HSE06 hybrid DFT predicts that substitutional Pt on the Ag site (site 3 of 4) in Ag9ZnAl2 (space group No. 123) (1 in every 18 substituted) has a DOS within ~0.4 eV of E_F of 0.260 states/eV per atom.